Simulation summary

- tetragonal Pt₄Ni₅ in I4/mmm, (001)-plane biaxial strain: -0.8%: PBEsol strain normal to the (001) plane 0.983 %
- tetragonal Sc₅IrIn₄ in P4/mmm, (001)-plane biaxial strain: -1%: r2SCAN strain normal to the (001) plane 1.584 %
- tetragonal SnCd₃Se₄ in I4/mmm, (001)-plane biaxial strain: -3%: r2SCAN strain normal to the (001) plane 2.204 %
- tetragonal Hf₂Sn in I4/mmm, (001)-plane biaxial strain: +1.5%: r2SCAN strain normal to the (001) plane -1.123 %
- tetragonal CdZnGeSe₄ in I-4, (001)-plane biaxial strain: -4.5%: HSE06 strain normal to the (001) plane 4.688 %
- tetragonal CoGe₂ in P4₂/mnm, (001)-plane biaxial strain: +3%: r2SCAN strain normal to the (001) plane -3.008 %
- tetragonal HfFeBC in P4/nmm, (001)-plane biaxial strain: +3%: PBEsol (remark: not the ground state) strain normal to the (001) plane -1.653 %
- tetragonal Sc₂FeGa₄Sn₂ in I4/mmm, (001)-plane biaxial strain: +1.5%: r2SCAN strain normal to the (001) plane -0.948 %
- tetragonal Ce₂CuRuSi₂ in P-4m2, (001)-plane biaxial strain: +1.5%: PBEsol strain normal to the (001) plane -1.305 %
- tetragonal LaAlO in P4/nmm, (001)-plane biaxial strain: +2%: r2SCAN strain normal to the (001) plane -1.115 %
- tetragonal Ag₆GeSO₈ in I4₁/amd, (001)-plane biaxial strain: -0.5%: r2SCAN strain normal to the (001) plane 0.613 %
- Mn4CoAl5 in P4/mmm, -0.5% biaxial strain in the (001) plane: r2SCAN strain normal to the (001) plane 0.683 %